compound, space group, theory, remark, formation enthalpy [eV per atom]
hafnium titanium nickel silicide Hf2TiNiSi4, Pmm2, HSE06, doubtful: it includes the strain energy of another functional's geometry, -0.5